DFT results

When the (001) K₂TiZnSi₂ surface (space group P4̄m2, No. 115) is calculated with r2SCAN meta-GGA, the ionization potential is 1.57 eV.
We ran r2SCAN meta-GGA on the (100) Be₂GeO₄ surface (space group I4̄, No. 82) and found that its ionization potential is 7.79 eV.
We ran r2SCAN meta-GGA on the (101̄) TiSn₉O₂₀ surface (space group C2/m, No. 12) and found that its ionization potential is 7.68 eV.
When the (112̄0) Cd₂SeS surface (space group R3m, No. 160) is calculated with r2SCAN meta-GGA, the ionization potential is 6.07 eV.
We ran r2SCAN meta-GGA on the (010) Cs₃Lu₂Ge₃TaTeO₁₆ surface (space group Cm, No. 8) and found that its ionization potential is 5.00 eV.
When the (111̄) Rb₂SnTe₄ surface (space group C2/m, No. 12) is calculated with r²SCAN+rVV10, the ionization potential is 4.77 eV.
When the (001) MgCuAs surface (space group I4̄c2, No. 120) is calculated with r2SCAN meta-GGA, the ionization potential is 4.08 eV.
We ran r²SCAN+rVV10 on the (001) InSb₃O₆ surface (space group P2₁, No. 4) and found that its ionization potential is 5.81 eV.
When the (0001) BiSiTe₃ surface (space group R3̄, No. 148) is calculated with r²SCAN+rVV10, the ionization potential is 5.29 eV.
We ran r2SCAN meta-GGA on the (10-12) surface of BiCu2BS4 (space group P3121) and found that its ionization potential is 5.47 eV.
When the (0001) AlSiS₃ surface (space group R3̄, No. 148) is calculated with r²SCAN+rVV10, the ionization potential is 6.28 eV.
We ran r2SCAN meta-GGA on the (100) IrPTe surface (space group P2₁3, No. 198) and found that its ionization potential is 5.05 eV.
When the (201̄) Be₂Si₃O₈ surface (space group C2, No. 5) is calculated with r2SCAN meta-GGA, the ionization potential is 8.22 eV.
We ran r2SCAN meta-GGA on the (100) Cu₂Zn₂SiS₂Cl₂ surface (space group I4̄m2, No. 119) and found that its ionization potential is 5.31 eV.
When the (010) TlAu₂InTe₄ surface (space group I222, No. 23) is calculated with r2SCAN meta-GGA, the ionization potential is 5.68 eV.
When the (011̄2) LiTl₂CrF₆ surface (space group R3̄m, No. 166) is calculated with r2SCAN meta-GGA, the ionization potential is 5.61 eV.
We ran r²SCAN+rVV10 on the (102) AgGaSi₂P₄ surface (space group I4̄2m, No. 121) and found that its ionization potential is 5.30 eV.
We ran r2SCAN meta-GGA on the (010) Zn(OH)₂·H₂O surface (space group Cc, No. 9) and found that its ionization potential is 6.32 eV.
We ran r2SCAN meta-GGA on the (111̄) Cs₂Li₂HfO₄ surface (space group C2/m, No. 12) and found that its ionization potential is 3.70 eV.
We ran r2SCAN meta-GGA on the (101̄0) SnSi surface (space group P6₃mc, No. 186) and found that its ionization potential is 4.59 eV.
When the (001) scheelite-type ZrGeO₄ surface is calculated with r2SCAN meta-GGA, the ionization potential is 7.82 eV.
When the (110) surface of W2Si3O12 (space group Cccm) is calculated with DFT (PBEsol), the ionization potential is 6.86 eV.
When the (102) Ga₄Bi₃As surface (space group I4̄2m, No. 121) is calculated with r2SCAN meta-GGA, the ionization potential is 4.35 eV.
We ran r2SCAN meta-GGA on the (110) RbBaSb surface (space group Pnma, No. 62) and found that its ionization potential is 2.57 eV.
We ran r²SCAN+rVV10 on the (001) AlSb₃O₆ surface (space group P2₁, No. 4) and found that its ionization potential is 5.53 eV.
When the (001) surface of Pb2Se11 (space group P21) is calculated with r²SCAN+rVV10, the ionization potential is 5.17 eV.
We ran r²SCAN+rVV10 on the (201) ThS₂ surface (space group P4/nmm, No. 129) and found that its ionization potential is 6.11 eV.
When the (110) orthorhombic ZnSiN₂ surface (space group Pna2₁, No. 33) is calculated with r2SCAN meta-GGA, the ionization potential is 5.04 eV.
We ran r²SCAN+rVV10 on the (110) XeF₂ surface (space group I4/mmm, No. 139) and found that its ionization potential is 7.48 eV.
When the (0001) Rb₂Co₂PtTe₆ surface (space group P3̄1m, No. 162) (without spin polarization) is calculated with r2SCAN meta-GGA, the ionization potential is 0.92 eV.
We ran r2SCAN meta-GGA on the (110) surface of Gd3GaO6 (space group Cmc21) and found that its ionization potential is 5.36 eV.
We ran r²SCAN+rVV10 on the (100) surface of BiAl2Se4 (space group P4/nnc) and found that its ionization potential is 6.25 eV.